Pt-Ag-Cu compound Pt$_{2}$AgCu$_{4}$ (R3m, no. 160), (11$\bar{2}$0) surface, 6.7 Å slab
functional: GGA-PBEsol
work function: 4.71 eV

Sc-Hf-Co compound Sc$_{2}$Hf$_{2}$Co$_{3}$ (R$\bar{3}$m, no. 166)
functional: GGA-PBEsol
volume: 16.5 Å³/atom

Sc-Ru-Rh-Ga compound Sc$_{3}$RuRh$_{2}$Ga$_{3}$ (P$\bar{6}$2m, no. 189), (10$\bar{1}$0) surface, 18.9 Å slab
functional: BEEF-vdW
remark: doubtful: it includes the strain energy of another functional's geometry
surface energy: 1.58 J/m2

In2GaP2Sb (Cm), (010) surface, 8.4 Å film
functional: r²SCAN+SOC
ionization energy: 5.13 eV

Ag2Cu3NiSn2 (Pmm2), neutral Cu-on-Sn antisite (site 1 of 2), 32-atom cell
functional: r²SCAN
density of states within about 0.4 eV of the Fermi level: 0.372 states/eV per atom

IOPu (P4/nmm, no. 129)
functional: rev-vdW-DF2+SOC
net magnetic moment: 1.55 μB/atom

Zr2TiGa2 (P4/mbm), (101) surface, 9.9 Å film
functional: r²SCAN
net magnetic moment: 0.42 μB/atom

Co-Pd-Zn compound CoPdZn$_{6}$ (P4/mmm, no. 123), neutral Co vacancy (V$_{Co}$), 32-site supercell, all Δμ = 0 relative to the elemental phases
functional: r²SCAN
formation energy: -0.15 eV